Relaxed structures from a DFT study of In on B's site at the As core of the 90° Shockley partial in BAs (F-43m)

They can include metastable forms and reference structures, such as a clean host or a free molecule. Learned potentials proposed many of the starting structures, and made any amorphous part.

The defect in the dipole's cell (As288B287In, charge -2), relaxed in r2SCAN:
576
Lattice="16.5858 -16.6472 0.0114 18.557 16.6472 -0.0169 0 0 13.5337" pbc="T T T"
As 17.334 -14.207 0.028
B 19.243 -13.5 0.025
As 13.297 -11.427 0.013
As 19.152 -11.432 0.016
B 15.246 -10.733 0.015
B 21.066 -10.716 0.009
As 15.205 -8.651 0.011
As 21.028 -8.67 0.005
B 17.159 -7.968 0.01
As 17.17 -5.893 0.011
B 24.894 -5.337 0.003
B 7.254 -5.166 0.005
B 13.262 -5.168 0.006
B 19.128 -5.213 0.008
As 24.886 -3.326 0.004
As 30.612 -3.192 0.012
As 7.187 -3.076 0.001
As 13.337 -3.084 0.007
As 19.201 -3.139 0.012
B 21.159 -2.466 0.009
B 3.212 -2.428 0.026
B 15.349 -2.414 0.009
As 21.323 -0.383 0.013
As 32.317 -0.361 0.017
As 15.568 -0.34 0.022
B 23.28 0.247 0.034
B 17.552 0.348 0.008
B 30.342 0.321 0.038
B 1.007 0.354 0.05
As 23.747 2.324 0.003
As 17.795 2.421 0.009
As 30.002 2.409 0.011
As 6.494 2.486 0.005
As 12.065 2.554 0.021
B 19.788 3.111 0.009
B 31.946 3.138 0.005
B 14.001 3.178 0.006
As 14.077 5.229 0.002
As 19.894 5.188 0.004
B 16.021 5.905 0.002
B 21.879 5.868 0.005
As 16.05 7.967 0.001
As 21.907 7.957 0.002
B 12.184 8.651 0.001
B 17.992 8.662 0
B 23.875 8.658 -0.001
As 12.166 10.697 0.003
As 17.97 10.734 0.001
As 23.856 10.754 -0.002
B 14.088 11.398 -0.004
B 19.91 11.432 0.001
As 19.833 13.509 0.005
B 15.921 14.192 0.003
As 2.998 -0.338 0.074
B 6.744 0.393 0.078
B 11.602 0.571 0.295
B 9.951 0.566 0.991
As 9.329 2.541 1.523
B 10.279 -5.118 1.646
As 10.301 -3.002 1.588
B 7.363 5.962 1.639
As 14.412 -14.209 1.714
B 16.337 -13.501 1.716
As 16.239 -11.43 1.708
As 22.041 -11.403 1.691
B 12.296 -10.721 1.704
B 18.171 -10.738 1.706
As 18.129 -8.67 1.702
As 23.927 -8.658 1.673
As 12.258 -8.634 1.696
B 8.293 -7.956 1.701
B 20.064 -7.982 1.699
B 25.873 -8.009 1.688
B 14.224 -7.947 1.705
As 25.859 -5.983 1.693
As 14.232 -5.862 1.705
As 20.07 -5.926 1.699
As 8.289 -5.833 1.692
B 22.007 -5.263 1.692
B 16.209 -5.19 1.705
B 27.764 -5.245 1.697
As 22.061 -3.212 1.697
As 27.719 -3.169 1.698
As 4.24 -3.102 1.718
As 16.284 -3.113 1.711
B 23.986 -2.577 1.697
B 29.65 -2.513 1.7
B 6.197 -2.364 1.729
B 12.383 -2.351 1.682
B 18.265 -2.431 1.706
As 24.128 -0.535 1.699
As 29.432 -0.467 1.702
As 18.445 -0.355 1.715
In 26.783 0.2 1.697
B 20.42 0.332 1.706
B 14.691 0.365 1.726
B 33.235 0.35 1.706
As 14.901 2.44 1.7
As 20.737 2.4 1.7
As 3.643 2.452 1.71
As 26.91 2.649 1.694
B 16.864 3.125 1.702
B 22.786 3.061 1.697
B 28.967 3.135 1.695
B 5.52 3.191 1.688
B 11.179 3.307 1.681
As 16.966 5.198 1.695
As 22.864 5.156 1.694
As 28.895 5.214 1.69
As 11.205 5.31 1.685
B 24.866 5.832 1.692
B 13.142 5.939 1.689
B 18.93 5.889 1.695
As 13.155 7.977 1.687
As 18.965 7.966 1.692
As 24.879 7.956 1.688
B 15.086 8.664 1.69
B 20.924 8.661 1.692
As 15.062 10.722 1.689
As 20.907 10.745 1.693
B 16.985 11.426 1.69
B 22.86 11.458 1.692
As 16.907 13.497 1.691
B 18.823 14.202 1.694
As 18.618 16.294 1.704
As 12.726 -0.281 1.766
B 3.971 0.374 1.775
As 6.036 -0.266 1.87
As 9.846 -0.236 3.027
B 8.351 3.275 3.246
B 9.402 -2.295 3.289
As 8.332 5.296 3.309
As 17.334 -14.206 3.409
B 19.243 -13.495 3.408
As 13.298 -11.43 3.397
As 19.151 -11.431 3.398
B 15.247 -10.735 3.4
B 21.07 -10.729 3.39
As 9.284 -8.664 3.395
As 15.206 -8.654 3.395
As 21.03 -8.677 3.388
B 17.16 -7.97 3.395
B 22.961 -7.997 3.373
B 11.256 -7.938 3.384
As 22.953 -5.963 3.382
As 17.173 -5.895 3.395
As 11.256 -5.824 3.368
B 24.894 -5.339 3.384
B 13.251 -5.153 3.398
B 19.129 -5.213 3.392
B 7.306 -5.106 3.394
As 24.885 -3.328 3.389
As 30.613 -3.19 3.39
As 13.304 -3.059 3.408
As 19.204 -3.14 3.394
As 7.294 -2.971 3.391
B 21.161 -2.466 3.388
B 3.193 -2.432 3.401
B 15.331 -2.407 3.408
As 21.326 -0.383 3.392
As 32.32 -0.36 3.395
As 2.97 -0.341 3.42
As 15.539 -0.333 3.448
B 23.282 0.247 3.366
B 30.344 0.321 3.366
B 0.993 0.354 3.403
B 11.789 0.397 3.442
B 17.538 0.35 3.425
As 23.748 2.324 3.391
As 17.795 2.423 3.397
As 30.003 2.408 3.382
As 12.028 2.482 3.369
As 6.472 2.555 3.394
B 25.861 3.046 3.433
B 13.978 3.142 3.388
B 19.789 3.113 3.39
B 31.947 3.136 3.386
As 14.065 5.208 3.379
As 19.897 5.192 3.386
As 25.848 5.157 3.424
B 16.013 5.893 3.384
B 21.884 5.874 3.382
B 27.857 5.868 3.389
B 10.252 5.967 3.37
As 10.249 7.99 3.376
As 16.044 7.959 3.38
As 21.915 7.968 3.381
B 12.185 8.657 3.369
B 17.988 8.657 3.383
B 23.89 8.676 3.379
As 12.168 10.701 3.369
As 17.966 10.73 3.381
As 23.884 10.787 3.378
B 14.09 11.4 3.382
B 19.903 11.428 3.382
As 19.823 13.505 3.383
B 15.923 14.193 3.38
B 26.779 -2.622 3.504
B 6.927 0.561 3.695
As 26.425 -0.674 3.993
B 8.57 0.557 4.403
As 9.191 2.521 4.925
As 10.288 -3.001 5.041
As 24.178 -0.598 4.981
B 7.37 5.948 5.027
As 14.406 -14.215 5.101
B 16.334 -13.506 5.101
As 16.238 -11.432 5.094
As 22.038 -11.395 5.089
B 12.289 -10.74 5.088
B 18.172 -10.738 5.091
As 18.13 -8.669 5.087
As 23.932 -8.662 5.06
As 12.255 -8.647 5.078
B 8.289 -7.955 5.087
B 14.222 -7.955 5.085
B 20.068 -7.981 5.081
B 25.87 -7.998 5.078
As 25.866 -5.972 5.083
As 14.234 -5.87 5.084
As 20.074 -5.923 5.083
As 8.287 -5.837 5.084
B 22.013 -5.259 5.076
B 27.809 -5.333 5.095
B 16.213 -5.194 5.087
B 10.272 -5.118 5.065
As 27.794 -3.315 5.112
As 22.053 -3.213 5.08
As 4.22 -3.12 5.084
As 16.296 -3.117 5.09
B 23.982 -2.614 5.076
B 29.649 -2.503 5.079
B 6.154 -2.368 5.081
B 18.28 -2.43 5.089
B 12.333 -2.344 5.121
As 18.48 -0.355 5.103
As 29.498 -0.4 5.066
B 20.454 0.335 5.089
B 33.246 0.346 5.09
B 3.847 0.37 5.124
As 27.006 2.347 5.114
As 14.886 2.44 5.091
As 20.74 2.406 5.079
As 3.639 2.458 5.09
B 16.86 3.121 5.086
B 22.773 3.078 5.066
B 28.972 3.096 5.089
B 5.523 3.21 5.09
B 11.129 3.177 5.056
As 11.177 5.236 5.056
As 16.965 5.197 5.079
As 22.858 5.171 5.074
As 28.888 5.183 5.077
B 13.121 5.904 5.065
B 18.93 5.885 5.078
B 24.848 5.88 5.086
As 13.144 7.955 5.061
As 18.964 7.963 5.075
As 24.87 7.978 5.078
B 15.081 8.646 5.07
B 20.923 8.654 5.074
As 15.063 10.704 5.067
As 20.902 10.738 5.072
B 16.985 11.422 5.072
B 22.852 11.446 5.07
As 16.912 13.495 5.072
B 18.83 14.201 5.077
As 18.642 16.296 5.089
As 5.799 -0.286 5.172
As 12.494 -0.257 5.244
B 14.574 0.372 5.152
B 27.545 0.303 5.266
As 8.674 -0.266 6.406
As 11.269 -5.851 6.749
B 9.131 -2.325 6.664
As 21.419 -0.383 6.75
B 23.453 0.288 6.745
As 23.761 2.359 6.738
B 25.837 3.026 6.747
B 8.347 3.254 6.658
As 8.323 5.279 6.713
B 10.249 5.943 6.746
As 17.338 -14.206 6.795
B 19.246 -13.497 6.792
As 13.291 -11.442 6.783
As 19.156 -11.427 6.783
B 15.242 -10.737 6.785
B 21.071 -10.709 6.777
As 9.283 -8.674 6.778
As 15.203 -8.655 6.78
As 21.038 -8.657 6.773
B 11.256 -7.957 6.766
B 17.16 -7.967 6.779
B 22.972 -7.975 6.755
As 17.175 -5.891 6.78
As 22.979 -5.931 6.764
B 24.92 -5.281 6.774
B 7.252 -5.164 6.774
B 13.26 -5.171 6.775
B 19.137 -5.206 6.777
As 24.953 -3.238 6.775
As 30.631 -3.207 6.763
As 7.186 -3.074 6.769
As 13.337 -3.085 6.777
As 19.215 -3.132 6.782
B 26.886 -2.607 6.794
B 21.184 -2.457 6.774
B 3.211 -2.428 6.791
B 15.35 -2.414 6.78
As 32.332 -0.371 6.785
As 2.998 -0.338 6.839
As 15.575 -0.34 6.799
B 17.565 0.348 6.789
B 30.37 0.293 6.781
B 1.008 0.354 6.814
B 6.742 0.393 6.845
As 17.801 2.421 6.779
As 30.003 2.368 6.782
As 6.493 2.485 6.772
As 12.064 2.553 6.787
B 19.797 3.109 6.776
B 31.942 3.125 6.781
B 14 3.179 6.771
As 25.852 5.141 6.755
As 14.077 5.229 6.764
As 19.895 5.187 6.772
B 27.847 5.85 6.763
B 16.02 5.906 6.767
B 21.88 5.865 6.77
As 10.25 7.972 6.751
As 16.05 7.967 6.764
As 21.907 7.957 6.768
B 12.196 8.618 6.759
B 17.992 8.662 6.765
B 23.872 8.665 6.769
As 12.188 10.646 6.761
As 17.97 10.734 6.765
As 23.853 10.758 6.766
B 14.098 11.383 6.755
B 19.91 11.432 6.766
As 19.833 13.508 6.77
B 15.935 14.184 6.764
As 27.212 -0.601 6.986
B 11.6 0.571 7.062
B 9.949 0.566 7.757
As 9.328 2.539 8.29
As 23.93 -8.656 8.44
B 10.277 -5.119 8.413
As 10.3 -3.002 8.355
B 12.381 -2.351 8.449
B 11.179 3.304 8.448
B 7.363 5.962 8.406
As 14.419 -14.215 8.481
B 16.342 -13.501 8.483
As 16.242 -11.428 8.475
As 22.042 -11.401 8.458
B 12.261 -10.78 8.471
B 18.176 -10.731 8.473
As 12.238 -8.668 8.463
As 18.138 -8.66 8.469
B 8.291 -7.956 8.468
B 14.211 -7.966 8.471
B 20.079 -7.964 8.465
B 25.869 -8.009 8.455
As 25.867 -5.981 8.46
As 14.226 -5.872 8.472
As 20.094 -5.9 8.466
As 8.287 -5.832 8.459
B 27.808 -5.361 8.464
B 16.208 -5.194 8.472
B 22.044 -5.221 8.459
As 27.806 -3.353 8.465
As 22.116 -3.153 8.464
As 4.238 -3.1 8.485
As 16.289 -3.113 8.477
B 29.689 -2.579 8.467
B 24.072 -2.496 8.464
B 6.195 -2.363 8.496
B 18.278 -2.43 8.473
As 29.446 -0.543 8.47
As 18.497 -0.357 8.482
As 24.293 -0.422 8.466
As 12.725 -0.281 8.533
B 20.52 0.331 8.473
B 26.222 0.278 8.464
B 33.246 0.344 8.473
B 3.969 0.374 8.542
B 14.688 0.367 8.493
As 26.751 2.312 8.462
As 14.901 2.443 8.467
As 20.761 2.403 8.467
As 3.644 2.452 8.476
B 28.886 2.971 8.462
B 16.866 3.127 8.468
B 22.801 3.06 8.464
B 5.52 3.191 8.455
As 28.836 5.115 8.457
As 16.966 5.2 8.462
As 22.868 5.158 8.461
As 11.206 5.305 8.452
B 24.865 5.843 8.459
B 13.145 5.929 8.456
B 18.93 5.889 8.462
As 13.162 7.96 8.454
As 18.963 7.967 8.459
As 24.876 7.962 8.455
B 15.089 8.659 8.457
B 20.923 8.66 8.459
As 15.069 10.716 8.456
As 20.905 10.745 8.46
B 16.99 11.422 8.457
B 22.858 11.462 8.459
As 16.913 13.49 8.458
B 18.826 14.2 8.46
As 18.625 16.293 8.471
As 6.034 -0.266 8.637
As 9.844 -0.235 9.793
As 27.216 -0.599 9.942
B 8.351 3.274 10.012
B 22.973 -7.977 10.138
B 11.251 -7.946 10.148
As 22.979 -5.932 10.148
As 11.255 -5.829 10.132
B 24.921 -5.282 10.147
B 26.887 -2.606 10.135
B 9.401 -2.295 10.055
As 30.003 2.368 10.144
As 12.027 2.482 10.136
B 31.943 3.124 10.144
As 8.332 5.293 10.075
B 27.847 5.85 10.148
B 10.252 5.963 10.135
As 10.251 7.984 10.141
As 21.915 7.968 10.148
B 12.198 8.624 10.145
B 23.888 8.683 10.143
As 12.19 10.649 10.145
As 23.881 10.791 10.143
As 17.337 -14.205 10.176
B 19.246 -13.493 10.175
As 13.292 -11.445 10.161
As 19.156 -11.426 10.164
B 15.242 -10.739 10.163
B 21.075 -10.721 10.156
As 9.282 -8.674 10.155
As 15.205 -8.658 10.16
As 21.04 -8.664 10.154
B 17.161 -7.969 10.159
As 17.177 -5.893 10.159
B 13.249 -5.156 10.163
B 19.138 -5.206 10.157
B 7.305 -5.104 10.16
As 24.953 -3.238 10.152
As 30.632 -3.205 10.173
As 13.304 -3.061 10.173
As 19.219 -3.132 10.158
As 7.293 -2.97 10.157
B 21.186 -2.457 10.156
B 3.192 -2.432 10.17
B 15.332 -2.406 10.171
As 21.422 -0.383 10.189
As 32.336 -0.37 10.162
As 2.97 -0.34 10.189
As 15.545 -0.333 10.205
B 23.455 0.288 10.187
B 30.374 0.292 10.157
B 0.994 0.354 10.173
B 11.787 0.397 10.207
B 17.551 0.35 10.178
As 17.801 2.423 10.16
As 23.762 2.359 10.189
As 6.471 2.554 10.16
B 25.837 3.025 10.176
B 13.977 3.143 10.156
B 19.798 3.111 10.156
As 25.852 5.141 10.162
As 14.065 5.209 10.151
As 19.898 5.191 10.152
B 16.013 5.894 10.153
B 21.885 5.871 10.151
As 16.044 7.96 10.151
B 17.987 8.657 10.152
As 17.966 10.73 10.151
B 14.099 11.385 10.156
B 19.903 11.428 10.151
As 19.822 13.504 10.152
B 15.937 14.185 10.153
B 6.926 0.56 10.462
B 8.57 0.557 11.169
B 27.546 0.304 11.663
As 9.191 2.521 11.692
B 12.289 -10.74 11.849
As 23.933 -8.662 11.823
As 12.255 -8.647 11.84
B 8.289 -7.955 11.846
B 14.222 -7.955 11.849
B 20.068 -7.981 11.846
B 25.87 -7.998 11.836
As 25.866 -5.972 11.839
As 14.234 -5.87 11.847
As 20.074 -5.923 11.848
As 8.288 -5.837 11.846
B 22.013 -5.259 11.842
B 27.809 -5.333 11.833
B 16.213 -5.194 11.849
B 10.272 -5.118 11.829
As 27.795 -3.314 11.818
As 22.053 -3.213 11.848
As 10.288 -3.001 11.805
B 6.154 -2.368 11.848
B 18.28 -2.43 11.849
B 20.454 0.335 11.849
As 27.006 2.347 11.81
B 16.86 3.121 11.849
B 28.972 3.096 11.834
B 11.129 3.177 11.823
As 11.177 5.235 11.824
As 16.964 5.197 11.845
As 22.858 5.171 11.847
As 28.888 5.183 11.835
B 7.37 5.948 11.79
B 13.121 5.903 11.842
B 18.93 5.885 11.844
B 24.848 5.88 11.829
As 13.144 7.955 11.844
As 18.964 7.963 11.842
As 24.87 7.978 11.832
B 15.081 8.646 11.844
B 20.923 8.654 11.841
As 15.063 10.704 11.845
As 20.902 10.738 11.84
B 16.985 11.422 11.845
B 22.852 11.446 11.838
As 16.912 13.495 11.848
B 18.83 14.201 11.849
As 14.406 -14.215 11.863
B 16.334 -13.506 11.865
As 16.238 -11.432 11.858
As 22.038 -11.395 11.855
B 18.172 -10.738 11.856
As 18.13 -8.669 11.852
As 4.22 -3.12 11.852
As 16.296 -3.117 11.851
B 23.983 -2.613 11.852
B 29.649 -2.503 11.856
B 12.333 -2.344 11.886
As 18.48 -0.355 11.852
As 29.498 -0.4 11.87
As 5.799 -0.287 11.94
B 33.247 0.346 11.863
B 3.848 0.37 11.892
B 14.573 0.372 11.912
As 14.886 2.44 11.856
As 20.74 2.406 11.853
As 3.639 2.458 11.857
B 22.773 3.078 11.861
B 5.523 3.21 11.857
As 18.643 16.296 11.86
As 24.176 -0.597 11.95
As 12.494 -0.257 12.007
As 26.424 -0.673 12.935
As 8.675 -0.266 13.173
B 26.78 -2.621 13.425
B 9.132 -2.326 13.43
B 8.348 3.256 13.425
As 9.285 -8.663 13.538
B 22.96 -7.994 13.519
B 11.261 -7.949 13.529
As 22.954 -5.961 13.53
As 11.27 -5.846 13.513
B 25.86 3.047 13.49
As 25.848 5.157 13.493
As 8.323 5.282 13.479
B 10.25 5.948 13.512
B 27.856 5.868 13.522
As 10.248 7.978 13.516
